Computed values

At the r2SCAN level, tetragonal TiPd2Sb (space group P4/mmm, tetragonal) shows a density of 9.535 g/cm³, a mean distance to the nearest neighbour of 2.844 Å, a lattice constant a of 4.021 Å, a lattice constant c of 4.119 Å and a mean distance from the Pd site to its 12 nearest neighbours of 2.867 Å. At the SevenNet-0+D3(BJ) (machine-learned potential) level, Rb2AuF (space group R-3m) shows a shear modulus (Hill average) of 9.43 GPa, a Young's modulus (Hill average) of 24.81 GPa, an elastic constant C11 of 30.97 GPa, an elastic constant C12 of 15.24 GPa, an elastic constant C13 of 18.57 GPa and an elastic constant C33 of 36.29 GPa. According to BLYP, tetragonal MoNi2Ga (space group P4/mmm, tetragonal) (keeping the MoNi2Al lattice) (remark: doubtful) has a mean Fermi velocity of 3.254 10⁵ m/s. According to HSE12s, trigonal Ru2NiAl3 (space group P-3m1, trigonal) has a density of states within about 0.2 eV of the Fermi level of 0.180 states/eV per atom.